HSE gives YSc₃Al₂N₆ (space group Cm) an arithmetic mean of the Voigt and Reuss shear moduli of 137.1 GPa, a VRH Young's modulus of 338.1 GPa, an energy relative to the composition-weighted average of Sc₂AlN₃ and Y₂AlN₃ in their C2/m forms of 30.27 meV per atom, a νH of 0.233, a longitudinal sound velocity vl (polycrystalline) of 9.252 km s⁻¹ and a transverse elastic wave velocity in the polycrystal of 5.457 km s⁻¹. r²SCAN gives a neutral Cu vacancy defect (v(Cu)) (10-fold site) in LaNiCu₂ (space group R3m) (32-atom cell, μi = μi(pure element)) an E_form of 0.8 eV. HSE gives a neutral Nb vacancy defect (v(Nb)) in NbWMo₂ (space group Fm-3m) (32-atom cell, μi = μi(pure element)) (remark: doubtful: it includes the strain energy of another functional's geometry) an E_form of 5.0 eV. HSE gives Sn at the Ti position (Sn(Ti)) (site 1 of 2) in HfTi₂VN₄ (space group P4mm) (1-in-8 replacement) (remark: doubtful: the cells may be in different spin or electronic states, so their differences needn't come from the stated change) an electronic DOS in a window of about ±0.4 eV centered on the Fermi energy of 0.254 states/eV per atom.